Compound & Symmetry & System & Theory & Result \\
\hline
NaSnBr₃ (sodium tin bromide) & - & Cl at the Br position (Cl_Br) (next to 3 Na and 3 Sn) in a sheet, 1 in 12 & HSE & calculated width of the largest electronic gap close to EF 3.124 eV; calculated energy gap between occupied and unoccupied states 3.124 eV \\
Sc₃AgAl₃Ge₂ & P31m, #157 & neutral antisite Al on the Sc sublattice (Al_Sc), 27-atom cell & HSE & DOS within ~0.4 eV of EF 0.374 states/eV per atom \\